First-principles data

SrAu2SnS4 (space group I222), (100) surface, 9.7 Å film by DFT-PBEsol => ionization energy 5.44 eV
Al6Cu3Rh(11-20) (space group P3m1, no. 156), thickness t = 8.3 Å by SG4 (remark: doubtful: it includes the strain energy of another functional's geometry) => surface energy 1.52 J/m2
AgLuCs2F6(110) (space group Fm-3m, no. 225), thickness t = 6.4 Å by WC => ionization energy 6.18 eV
CsCl-type RuTi, point defect As_Ti, 1 in every 16 substituted by DFT-r2SCAN => lattice constant a 3.062 Å, mean distance from the doped site to its 8 nearest neighbours 2.645 Å, change in volume per atom -0.515 %
ordered Li2RhAl0.25Ga0.75 (space group P-43m, no. 215), point defect Hg_Ga, 1 in every 6 substituted by DFT-HSE06 (remark: doubtful: it includes the strain energy of another functional's geometry) => substitution energy 0.98 eV
ZrRuP (space group P31m), Sb substituting for P (next to 3 Ru and 6 Zr), 1 in 9 by AM05 (remark: doubtful: the average over energy may be far from the value at the Fermi level itself, and can even change the other way) => density of states within about 0.4 eV of the Fermi level 0.517 states/eV per atom
Ga3Co2Sr (space group Cmcm, no. 63), point defect V_Sr^{0}, 24-atom supercell, referenced to the pure elements by optB88-vdW (remark: doubtful: it includes the strain energy of another functional's geometry) => defect formation energy 1.98 eV
MnSrGe(100) (space group P4/nmm, no. 129), thickness t = 9.9 Å by EV93 => work function 2.69 eV